Simulation summary

Calculations on CuInSb in P21/m with DFT (LDA) (remark: doubtful: it includes the strain energy of another functional's geometry) yield a heat of formation of 0.1 eV per atom.

With DD-RSH-CAM, we obtain for GaSCl in P21/m a calculated energy gap of 5.3 eV.

Calculations on CdSiN2 in I-42d, no. 122 (at a pressure of 20 GPa) with DFT (LDA) yield a static dielectric constant κ of 10.

Calculations on 4H-SiC (+2.4% axial strain along [11-20] at fixed cross-section) with ωB97X yield a calculated energy gap of 8.0 eV. Experiment gives unstrained SiC (4H, P63mc) a band gap of 3.3 eV (approximate).